DFT results

TiPdPtGa (F-43m), on the lattice of TiPdNiGa | hybrid DFT (HSE06) (remark: without LO-TO splitting) | top zone-centre optical mode: 258 cm^-1
Nb₉Fe₂Ru (C2/m), -1% biaxial strain in the (001) plane | LDA (VWN) | computed bandgap energy: 0.00 eV
NaCdIrH₆ (F4̄3m), at 2.5 GPa | DFT (r2SCAN) | cell volume per atom: 9.0 Å³/atom
MgMn₃OTe₃ (C2) | PBEsol+DMFT | largest screened d-shell local moment in the paramagnetic phase: 4.798 μ_B | instantaneous d-shell moment (maximum over sites): 4.820 μ_B